DFT results

r2SCAN gives monoclinic AlAs₂Ga₂In₂P₃ [Cm, #8] a hole effective mass mh* harmonically averaged over directions of 0.200 m_e, a highest phonon frequency at q = 0 for the cell used in the calculation of 421.6 cm-1 and a mixing enthalpy with respect to Imm2 In₂Ga₂AlP₅ and Imm2 In₂Ga₂AlAs₅ of 3.058 meV/atom.
PBEsol gives Sc2GaN3 [Immm] a formation energy per atom of -1.40 eV/atom.